crystal & symmetry & system & theory & remark & result \\
\hline
alpha-Ga2O3 & R-3c & sulfur incorporated on the oxygen sublattice, 1 × 10²⁰ neutral defects per cubic centimeter & HSE06 (partly with r2SCAN force constants) + T-matrix and Boltzmann transport & the same calculation in r2SCAN missed its lab check & mean phonon-defect scattering rate (1.5 THz) 1.4 ns⁻¹; mean phonon-defect scattering rate (2 THz) 5.8 ns⁻¹; mean phonon-defect scattering rate (3 THz) 110 ns⁻¹; mean phonon-defect scattering rate (4 THz) 89 ns⁻¹; mean phonon-defect scattering rate (6 THz) 80 ns⁻¹; mean phonon-defect scattering rate (8 THz) 130 ns⁻¹ \\
GaInZnO4 & R3m & antimony incorporated on the zinc sublattice, modeled as ordered, q = +3 defects at 1E20/cm³, no phonon scattering by electrons or holes & PBEsol (partly with r2SCAN force constants) + T-matrix and Boltzmann transport & the same calculation in r2SCAN missed its lab check on dopants that give free carriers; the defect's scattering is probably a little low; the real, disordered material conducts heat much less well & mean phonon-defect scattering rate (0.5 THz) 0.052 ns⁻¹; mean phonon-defect scattering rate (1 THz) 1.1 ns⁻¹; mean phonon-defect scattering rate (2 THz) 63 ns⁻¹ \\
cubic In2O3 & - & molybdenum incorporated on the indium sublattice, C2-symmetry In site, charge +2, N↑ − N↓ = 1, free carriers not scattering phonons, 1e20 cm⁻³ defects & r2SCAN + T-matrix and Boltzmann transport & this method missed its lab check on dopants that give free carriers; the defect's scattering is probably a little low; leaves out scattering by the defect's spin or reorientation & mean phonon-defect scattering rate (0.5 THz) 0.026 ns⁻¹; mean phonon-defect scattering rate (1 THz) 0.38 ns⁻¹; mean phonon-defect scattering rate (1.5 THz) 1.9 ns⁻¹; mean phonon-defect scattering rate (2 THz) 6.9 ns⁻¹; mean phonon-defect scattering rate (3 THz) 57 ns⁻¹; mean phonon-defect scattering rate (4 THz) 69 ns⁻¹ \\
3C-SiC & F-43m & interstitial N, charge +1, 2 unpaired electrons, no free-carrier scattering, 1e20 defects/cm³ & HSE06 (partly with r2SCAN force constants) + T-matrix and Boltzmann transport & the same calculation in r2SCAN missed its lab check on dopants that give free carriers; the defect's scattering is probably a little low; leaves out scattering by the defect's spin or reorientation; from a small supercell, whose images affect the defect strongly & mean phonon-defect scattering rate (2 THz) 0.27 ns⁻¹; mean phonon-defect scattering rate (3 THz) 1.8 ns⁻¹; mean phonon-defect scattering rate (4 THz) 8.8 ns⁻¹; mean phonon-defect scattering rate (6 THz) 130 ns⁻¹; mean phonon-defect scattering rate (8 THz) 120 ns⁻¹; mean phonon-defect scattering rate (12 THz) 65 ns⁻¹ \\